DFT results

| crystal | space group | functional | remark | formation energy [eV atom⁻¹] |
|---|---|---|---|---|
| triclinic BaSrPb2Br8 | #2 | r²SCAN+rVV10+SOC | - | -1.86 |
| monoclinic SrMgYWO6 | #8 | LDA | doubtful: it includes the strain energy of another functional's geometry | -3.05 |
| orthorhombic Ag2SnS2Te | #36 | r2SCAN | - | -0.26 |
| HfWTi2Si4 | Pmm2 | SevenNet-l3i5 (machine-learned potential) | - | -0.43 |